Computed values

At the PBE level, Mg₂V₄H₁₃ [#10] shows a magnetization M of 0.00 Bohr magnetons per atom.